According to DFT-LDA, TiAsCl [P3m1, #156] (+0.5% biaxial strain in the (0001) plane) (remark: without LO-TO splitting) has a highest zone-center phonon frequency of 328 cm-1.

According to DFT (PBEsol), VNbO4 [Cmmm, #65] has a density of states within about 0.2 eV of the Fermi level of 0.571 states/eV per atom, a spin polarisation near the Fermi level of 82.51 % and a largest spin moment on one atom of 1.189 μB.

According to CHGNet 0.3.0 (machine-learned potential), In4AlBN6 [P3m1, #156] (at 4 GPa) has a volume of 13 Å³/atom.

At the DFT (PBEsol) level, Ba2LiScO4 [P4/mmm, #123] (-0.5% biaxial strain in the (001) plane) shows a hole mass (harmonic mean over directions) of 0.911 m_e, an energy relative to the unstrained cell of 0.662 meV/atom and a mean in-plane stress, positive in tension of -1.080 GPa.